Simulation summary

When Fe2Ge4IrRuSr2 in C222 is calculated with DFT-LDA (remark: doubtful: it includes the strain energy of another functional's geometry), the E_mix (ref. SrRuFeGe2 and SrIrFeGe2, both I-4m2) is 1.210 meV/atom.